## dangling bond on an N atom bonded to two Si and one Ga, near Si3N4/polar-GaN interfaces, 1.5 Å into the amorphous Si3N4 from interface 1, the Ga face, (0001), of GaN against Si3N4, total charge 0, reaction: N-H + H′2 → N-H′ + HH′
r2SCAN + harmonic transition-state theory results
remark: one path at one site in one model; only H's modes are counted; no tunnelling; not checked against measurements
H/D KIE for the forward step at 125 °C: 3.2
H/D KIE for the forward step at 400 °C: 2.4
k_r,H/k_r,D at 125 °C: 3.2
k_r,H/k_r,D at 400 °C: 2.4